Simulation summary

[revPBE] Cs2TeSe2 [Cmc21] (remark: doubtful: it includes the strain energy of another functional's geometry): excess enthalpy over a mechanical mixture of Cc Cs₂Te₃ and Cc Cs₂Se₃ = -39.98 meV per atom